orthorhombic CrCoRh2 (space group Pmmm, No. 47); r²SCAN; small-sphere absorption in water over the 400–700 nm range 11 μm²/μm³; small-sphere absorption in water over the 700–1350 nm range 2.8 μm²/μm³
orthorhombic Er2Ru3Si5 (space group Ibam, No. 72); r²SCAN; small-sphere absorption in water over the 400–700 nm range 11 μm²/μm³; small-sphere absorption in water over the 700–1350 nm range 4.8 μm²/μm³
La6MgIn5 (space group Cmmm); r²SCAN; small-sphere absorption in water over the 400–700 nm range 18 μm²/μm³; small-sphere absorption in water over the 700–1350 nm range 4.3 μm²/μm³
orthorhombic Sr3In2Ga3 (space group Cmcm, No. 63); r²SCAN; small-sphere absorption in water over the 400–700 nm range 13 μm²/μm³; small-sphere absorption in water over the 700–1350 nm range 4.2 μm²/μm³
Au2GeBi (space group R3m); r²SCAN; small-sphere absorption in water over the 400–700 nm range 10 μm²/μm³; small-sphere absorption in water over the 700–1350 nm range 2.7 μm²/μm³
orthorhombic Sr2Ni3Ge5 (space group Ibam, No. 72); r²SCAN; small-sphere absorption in water over the 400–700 nm range 20 μm²/μm³; small-sphere absorption in water over the 700–1350 nm range 6.3 μm²/μm³
monoclinic Zr2IrSi (space group P2_1/m, No. 11); r²SCAN; small-sphere absorption in water over the 400–700 nm range 16 μm²/μm³; small-sphere absorption in water over the 700–1350 nm range 5.4 μm²/μm³
Y2ZnSb (space group Amm2); r²SCAN+rVV10; small-sphere absorption in water over the 400–700 nm range 14 μm²/μm³; small-sphere absorption in water over the 700–1350 nm range 9.5 μm²/μm³
Ba3LaAu2Ga6 (space group P6/mmm); r²SCAN; small-sphere absorption in water over the 400–700 nm range 24 μm²/μm³; small-sphere absorption in water over the 700–1350 nm range 6.7 μm²/μm³
monoclinic Y2Ga2Ge (space group C2/m, No. 12); r²SCAN; small-sphere absorption in water over the 400–700 nm range 14 μm²/μm³; small-sphere absorption in water over the 700–1350 nm range 6.4 μm²/μm³
Zr6BAs2 (space group P-62m); r²SCAN; small-sphere absorption in water over the 400–700 nm range 15 μm²/μm³; small-sphere absorption in water over the 700–1350 nm range 3.4 μm²/μm³
hexagonal Ti2AlN (space group P6_3/mmc, No. 194); r²SCAN; small-sphere absorption in water over the 400–700 nm range 13 μm²/μm³; small-sphere absorption in water over the 700–1350 nm range 6.0 μm²/μm³
Hf2GeSi (space group P21/m); r²SCAN; small-sphere absorption in water over the 400–700 nm range 14 μm²/μm³; small-sphere absorption in water over the 700–1350 nm range 4.9 μm²/μm³
Sr3Pd7Zn2 (space group R-3m); r²SCAN; small-sphere absorption in water over the 400–700 nm range 19 μm²/μm³; small-sphere absorption in water over the 700–1350 nm range 5.2 μm²/μm³
orthorhombic LuIrH3 (space group Cmcm, No. 63); r²SCAN; small-sphere absorption in water over the 400–700 nm range 17 μm²/μm³; small-sphere absorption in water over the 700–1350 nm range 1.2 μm²/μm³
ZnGa12Al6 (space group R-3); r²SCAN; small-sphere absorption in water over the 400–700 nm range 6.8 μm²/μm³; small-sphere absorption in water over the 700–1350 nm range 1.3 μm²/μm³